DFT results

Task: estimate the r2SCAN result for a Si dangling bond (backed by two Ge and one O) near the interface of HfO2/SiO2 on Si0.75Ge0.25(001) strained to Si (0.4 Å into the Si0.75Ge0.25 from interface 4, the lower (001) face of Si0.75Ge0.25 against SiO2, total charge +1, reaction: Si-H → H in one of that atom's back bonds) (remark: one path at one site in one model; a carrier stays in the bands, so the reacting atoms have another charge; only H's modes are counted; the same calculation in HSE06 missed its lab check).
Answer: forward-barrier shift from zero-point motion with hydrogen -0.057 eV, ΔZPE of the forward barrier for D -0.040 eV, ΔZPE of the reverse barrier with hydrogen -0.028 eV, zero-point energy correction to the reverse barrier for deuterium -0.020 eV, ΔE_ZPE (reaction, H) -0.029 eV and change in reaction energy due to zero-point energy, deuterated -0.021 eV

Q: What does HSE06 give for Ge on Y's site next to N on O's site in cubic Y2O3 (space group Ia-3) (in its lowest form at each charge) (remark: the supercell may bias an open shell's anisotropy; not checked against measurements)?
A: The lowest (most negative or least positive) strain derivative of the formation energy among defect orientations, (001) biaxial tension, charge state +1, Fermi level at the valence band maximum is 53 meV/%, the biaxial strain coefficient of the defect formation energy ((001) plane, tensile positive), highest value over all orientations, charge state +1, Fermi energy at the valence-band edge is 114 meV/%, the strain derivative of the defect formation energy for uniaxial stress along [110] (tensile strain positive), charge state +1, EF at the VBM, minimum over defect orientations is 2 meV/% and the max ∂E_form/∂ε for [110] uniaxial stress, tension positive, maximum taken over orientations, charge state q = +1, εF = VBM is 64 meV/%.

Task: estimate the HSE06 on r²SCAN geometries result for an O atom (neighbours Ga at 1.88 Å (which has 4 O), Zn at 1.97 Å (4 O), In at 2.22 Å (6 O), Ga at 2.26 Å (5 O); 3.1 Å from the defect) at an O vacancy holding two H (charge 0; as two H on metals; the missing O was bonded to 2 Ga and 2 Zn; nearest metals Zn at 1.9 Å, Ga at 2.0 Å, Ga at 2.1 Å, Zn at 2.4 Å and Zn at 3.4 Å) in amorphous In-Ga-Zn oxide (In:Ga:Zn = 1:3:2) (remark: such values missed their lab check; a learned potential made the glass).
Answer: ¹⁷O quadrupolar coupling constant C_Q -3.42 MHz and quadrupolar asymmetry parameter ηQ 0.60

Task: estimate the r2SCAN result for a carbon-for-nitrogen substitution neighboring a hydrogen interstitial (C_{N}–H_{i}) in h-BN (at the measured lattice, charge 0, atom: N with 3 B at 1.44 to 1.45 Å, 2.5 Å from the defect).
Answer: ground-state partial charge on nitrogen from Bader analysis -2.22 e and change in N Bader charge relative to the perfect crystal 0.00 e

Q: What does HSE06 ΔSCF on r²SCAN+rVV10 geometries give for an F atom (bonded to Mo; one of 3 alike) of intact adsorbed MoF6 on bare hexagonal La2O3(0001) (coverage 0.83 per nm²) (remark: not checked against measurements; partly dissociated, with a bond stretched by over 18%; at best metastable, as a reacted form is lower; a bond of the surface opens; a little less sure, as it converged slowly)?
A: The chemical shift ΔEb of the fluorine 1s binding energy relative to fluorine bonded to molybdenum in MoF6 vapour is -3.67 eV.

Task: estimate the r²SCAN on HSE06 geometries result for a silver-for-zinc substitution neighboring a magnesium-for-zinc substitution (AgZn–MgZn) in wurtzite ZnO (charge 0, spin 1/2, about C1 symmetry, nucleus: O with 4 Zn at 1.98 to 2.00 Å, 3.05 Å from the atom with the most spin) (remark: in a test radical the isotropic part was over 25% off the all-electron value).
Answer: isotropic ¹⁷O HFCC -5.23 MHz and uniaxial hyperfine constant b of the oxygen-17 nucleus (A∥ = a + 2b) -2.28 MHz

Q: What does r²SCAN+rVV10 give for the WSSe/WSSe bilayer (AbA BcB, bottom layer S-W-Se, top layer Se-W-S, both read upward) (εxx = εyy = -2%, atomic planes listed from the bottom, A/B/C for anions and a/b/c for cations) (remark: not checked against measurements)?
A: The VB edge position at K relative to E_vac on the upper side is -5.955 eV, the proportion of the valence-band-edge state localised in layer 1 from the bottom is 1 %, the proportion of the valence-band-edge state localised in layer 2 from the bottom is 99 %, the conduction band edge Ec at 0.53 of the Γ–K distance from the zone center, relative to the vacuum level on the upper side is -4.284 eV, the layer-resolved CBM weight (layer 1, numbered bottom to top) is 55 % and the layer-resolved CBM weight (layer 2, numbered bottom to top) is 45 %.

Q: What does r2SCAN give for a Ga atom (bonded to 4 O; 2.31 Å from the defect) at interstitial H (charge +1; as a hydroxyl; nearest metals Ga at 2.3 Å, Zn at 2.3 Å, Ga at 2.4 Å, Ga at 2.5 Å and In at 2.8 Å) in amorphous multicomponent oxide with In, Ga and Zn cations in a mole ratio of 1:4:1 (remark: such values missed their lab check; a learned potential made the glass)?
A: The ⁷¹Ga QCC (C_Q) is -14.5 MHz and the quadrupolar asymmetry parameter ηQ is 0.64.